Within r2SCAN meta-GGA, the (1 1 1) face of tetragonal FeMoTa4 in P4/mmm is found to have a specific surface energy of 2.96 J/m^2. trigonal CuSScSe in P3m1 was studied in r2SCAN meta-GGA, where its computed band gap E_g equals 0.94 eV. Within diffusion Monte Carlo on cohesion (with LDA's fixed nodes, against r2SCAN), γ-BeLi2O4Si is found to have a diffusion Monte Carlo correction to the cohesive energy of -0.02 eV atom⁻¹. Within r2SCAN meta-GGA, the (2 1 1) face of cubic AsBrLi6O5 in F-43m is found to have a specific surface energy of 0.74 J/m^2.